With optB88-vdW//rev-vdW-DF2, we obtain for Mo(PF$_{2}$)(PF$_{3}$)$_{2}$* → Mo(PF$_{2}$)(PF$_{3}$)* + PF$_{3}$* on Mo(110) (remark: the same calculation in rev-vdW-DF2 missed its lab check; further bonds break past the saddle) a forward barrier E$_{a}$,fwd, referenced to the adsorbed reactant of 0.38 eV.